First-principles data

Q: What does DFT (r2SCAN) give for Ni4Cd2Ga3 [I4/mmm, #139]?
A: The shear modulus is 45 GPa and the Young's modulus E is 120 GPa.

Q: What does DFT-PBEsol give for IrSi2 [C2/m, #12]?
A: The shear modulus is 64 GPa and the Young's modulus E is 174 GPa.